{"compound": "Mg10Hg2B18O39", "space_group": "No. 8", "method": "r²SCAN", "E [GPa]": 218}
{"compound": "K8Hg2In5VTe16", "space_group": "No. 35", "method": "r2SCAN+rVV10", "theoretical density [g/cc]": 5.25, "ΔE vs. competing phases [meV atom⁻¹]": 49, "cohesive energy [eV/atom]": 2.87, "DOS at EF [per eV per atom]": 0.38}
{"compound": "LaAs3O9", "space_group": "C2221", "method": "r²SCAN", "self-trapping energy for holes [eV]": 1.08, "self-trapped hole level depth [eV]": 2.80}
{"compound": "Lu2Hf2ZrC2N3", "space_group": "No. 139", "method": "r²SCAN", "V/N [Å³/atom]": 12.7}
{"compound": "delta-Ni2Si", "method": "r²SCAN", "formation enthalpy [eV/atom]": -0.53, "measured": "formation enthalpy = -140.7 kJ/mol, or -0.4861 eV/atom (298 K)"}
{"compound": "Zn8In8Sb8HTe8", "space_group": "Cm", "method": "r2SCAN+rVV10", "theoretical density [g/cc]": 5.69, "cohesive energy [eV/atom]": 2.68, "DOS at EF [per eV per atom]": 0.197}
{"compound": "Ga4SbAs3", "space_group": "No. 215", "method": "r2SCAN+rVV10", "net magnetic moment μ [μB per atom]": 0.00}
{"compound": "AcCuAs2", "space_group": "No. 11", "system": "(102) slab", "method": "r2SCAN+rVV10", "work function Φ [eV]": 3.66}